First-principles data

- Ag2Cu4Pd3Sn3 (space group P3m1): DFT-PBEsol D$_{calc}$ 10.21 g/cm³, ⟨d$_{NN}$⟩ 2.647 Å, a-axis lattice constant 4.448 Å, unit-cell parameter c 10.88 Å, average distance from the Pd site to its 14 nearest neighbors 2.917 Å
- MgCd$_{4}$S$_{3}$Se$_{2}$ (space group C2/m): PET-OMat-S (machine-learned potential) formation energy -0.65 eV/atom
- MgBeZn$_{4}$S$_{6}$ (space group Cm), ε_[100] = -1%, uniaxial: DFT-r2SCAN conduction-band effective mass 0.25 m_0
- MnCo$_{2}$Ni$_{9}$ (space group P4/mmm), under 4 GPa pressure: LDA+SOC max. atomic spin moment m$_{s}$ 3.051 Bohr magnetons, largest magnitude of the atomic orbital moment μ$_{L}$ 0.096 Bohr magnetons
- Mo$_{2}$HfSe$_{6}$ (space group C2/m): TASK calculated E$_{g}$ 0.00 eV
- NaInHfF6 (space group P312): DD-r2SCANH calculated smallest valence-to-conduction band gap at the same k-point 7.104 eV
- KIrTe$_{2}$ (space group P$\bar{3}$m1): DFT-PBEsol calculated E$_{g}$ 0.81 eV
- RuMo$_{5}$Cu$_{2}$ (space group P$\bar{6}$m2): DFT-PBEsol cell volume per atom 14.4 Å^3/atom
- C6H8O4 (space group P1), at 1 GPa: HSE06+D3 calculated smallest valence-to-conduction band gap at the same k-point 4.895 eV, hole eff. mass (directional harmonic avg.) 4.183 m_0
- MnGe$_{2}$ (space group I4/mcm): DFT-HSE06 net magnetization 0.81 μB/atom
- TiBi$_{2}$FeO$_{6}$ (space group R$\bar{3}$): DFT (LDA) density of states within about 0.2 eV of the Fermi energy 0.520 states/eV per atom, spin polarisation near the Fermi level -100 %, max. atomic spin moment m$_{s}$ 3.527 Bohr magnetons
- ZnO (space group P3m1), -2.4% uniaxial strain along [11-20]: PET-MAD-S 1.6 (machine-learned potential) E$_{strain}$ 2.317 meV per atom, uniaxial stress σ (positive in tension) -2.703 GPa